PdNi3GeSi (space group P2_1/m, monoclinic) / LDA / atomic volume 11.6 Å³/atom